Formula & Symmetry & Functional & Volumetric mass density [g/cm^3] & Energy relative to competing phases [meV/atom] \\
\hline
TiTcO$_{4}$ & I4$_{1}$md & r2SCAN+U & 5.38 & 8 \\